DFT results

Task: estimate the PBEsol+SOC result for a titanium substitutional on silver in silver tetracyanoborate (AgBC4N4) (P-43m, cubic) (1 of 4 replaced).
Answer: total spin moment m_s of the cell 1 μ_B, largest single-site spin moment (m_max) 0.647 μ_B and maximum absolute m_orb over all atomic sites 0.011 μ_B

Q: What does PBEsol give for a tin substitutional on aluminum (site 4 of 5) in In3Al5N8 (Cm, monoclinic) (1 of 10 replaced) (remark: doubtful)?
A: The total spin moment m_s of the cell is 0.205 μ_B and the largest single-site spin moment (m_max) is 0.022 μ_B.

Q: What does HSE06 give for a bromine substitutional on selenium (next to 2 Au and 1 Mn) in MnAuSe4 (P2/m, monoclinic) (with 12.5% bromine)?
A: The total spin moment m_s of the cell is 5.351 μ_B and the largest single-site spin moment (m_max) is 3.670 μ_B.

Task: estimate the EV93 result for a tin substitutional on scandium (site 2 of 4) in Sr3Sc4O9 (R3, rhombohedral) (1 of 8 replaced) (remark: doubtful: the moment doesn't fit the electron count, so bands are partly filled on this k-mesh).
Answer: total spin moment m_s of the cell 0.875 μ_B and largest single-site spin moment (m_max) 0.321 μ_B

Task: estimate the r2SCAN+D3(BJ) result for a neutral vacancy on the antimony sublattice in Ga4PAs2Sb (Amm2, orthorhombic) (cell size N_atoms = 32).
Answer: total spin moment m_s of the cell 0.926 μ_B

Task: estimate the LDA result for a bismuth substitutional on beryllium in zinc-blende beryllium selenide (F-43m, cubic) (1 of 27 replaced) (remark: doubtful).
Answer: total spin moment m_s of the cell 0.004 μ_B and largest single-site spin moment (m_max) 0.000 μ_B

Q: What does r2SCAN give for a zirconium substitutional in alpha-cobalt (P63/mmc, hexagonal) (1 of 36 replaced) (remark: doubtful)?
A: The total spin moment m_s of the cell is 59.5 μ_B.

Task: estimate the TM result for a gadolinium substitutional on hafnium in OII-hafnium dioxide (with 12.5% gadolinium) (remark: doubtful).
Answer: total spin moment m_s of the cell 6.361 μ_B and largest single-site spin moment (m_max) 6.714 μ_B

Q: What does optB88-vdW give for a tungsten substitutional on niobium in NbGaF6 (P312, trigonal) (1 of 6 replaced)?
A: The total spin moment m_s of the cell is 1 μ_B and the largest single-site spin moment (m_max) is 0.747 μ_B.

Task: estimate the rVV10 result for a tin substitutional on indium (site 1 of 4) in In4Se3S (R3m, rhombohedral) (1 of 16 replaced) (remark: doubtful: the moment doesn't fit the electron count, so bands are partly filled on this k-mesh).
Answer: total spin moment m_s of the cell 0.558 μ_B and largest single-site spin moment (m_max) 0.066 μ_B

Q: What does SCAN+rVV10 give for a bismuth substitutional on tellurium in BaH2TeO2F4 (Pmn21, orthorhombic) (1 of 4 replaced)?
A: The total spin moment m_s of the cell is 1.002 μ_B and the largest single-site spin moment (m_max) is 0.254 μ_B.

Task: estimate the rVV10 result for a neutral vacancy on the indium sublattice in CuInHf2O6 (R3, rhombohedral) (cell size N_atoms = 40).
Answer: total spin moment m_s of the cell 3 μ_B and largest single-site spin moment (m_max) 0.531 μ_B

Task: estimate the r2SCAN result for a tungsten substitutional on germanium in chalcopyrite cadmium germanium arsenide (1 of 8 replaced).
Answer: total spin moment m_s of the cell 1.926 μ_B and largest single-site spin moment (m_max) 1.205 μ_B

Task: estimate the r2SCAN result for the neutral chlorine self-interstitial in TlCuBiCl6 (C2, monoclinic) (cell size N_atoms = 27).
Answer: total spin moment m_s of the cell 2 μ_B and largest single-site spin moment (m_max) 0.575 μ_B

Q: What does mBJ give for a bismuth substitutional on tellurium in paratellurite (tellurium dioxide) (1 of 8 replaced)?
A: The total spin moment m_s of the cell is 1 μ_B and the largest single-site spin moment (m_max) is 0.082 μ_B.

Q: What does AM05 give for a tantalum substitutional on copper (site 1 of 2) in kesterite CZGS (I-4, tetragonal) (1 of 10 replaced) (remark: doubtful: the moment doesn't fit the electron count, so bands are partly filled on this k-mesh)?
A: The total spin moment m_s of the cell is 0.604 μ_B and the largest single-site spin moment (m_max) is 0.448 μ_B.

Q: What does GAM give for an arsenic substitutional on tellurium (site 1 of 2) in Mg3Zn3Se4Te2 (P3m1, trigonal) (1 of 6 replaced) (remark: doubtful)?
A: The total spin moment m_s of the cell is 0.361 μ_B and the largest single-site spin moment (m_max) is 0.066 μ_B.

Q: What does LDA give for Te substituting for I (site 1 of 2) in Na2SrSnI6 (R3) (1 in 18)?
A: The total spin moment m_s of the cell is 1 μ_B and the largest single-site spin moment (m_max) is 0.213 μ_B.

Task: estimate the r2SCAN result for an arsenic substitutional on copper in 3R-ScCuO2 (1 of 7 replaced).
Answer: total spin moment m_s of the cell 2 μ_B

Task: estimate the SOGGA11-X result for neutral selenium on the lead site (site 4 of 6) in Pb6SnSe4Te3 (Cm, monoclinic) (cell size N_atoms = 42).
Answer: total spin moment m_s of the cell 2 μ_B and largest single-site spin moment (m_max) 0.639 μ_B

Task: estimate the PBEsol result for a ruthenium substitutional on zinc in Ba2ZnO3 (C2/c, monoclinic) (1 of 4 replaced) (remark: doubtful: a missing or small moment may come from starting with too little spin, or none).
Answer: total spin moment m_s of the cell 2 μ_B and largest single-site spin moment (m_max) 1.083 μ_B

Task: estimate the PBEsol result for neutral antimony on the gallium site (site 5 of 5) in InGa5AsSb5 (P3m1, trigonal) (cell size N_atoms = 36) (remark: doubtful).
Answer: total spin moment m_s of the cell 0.444 μ_B and largest single-site spin moment (m_max) 0.042 μ_B

Task: estimate the PBEsol result for a neutral vacancy on the fluorine sublattice (4-fold site) in cesium strontium fluoride (CsSrF3) (P4/mbm, tetragonal) (cell size N_atoms = 40).
Answer: total spin moment m_s of the cell 1 μ_B and largest single-site spin moment (m_max) 0.026 μ_B

Q: What does DD-RSH-CAM give for a neutral Ta vacancy in TaPO5 (P4/nmm) (28-atom cell)?
A: The total spin moment m_s of the cell is 5 μ_B.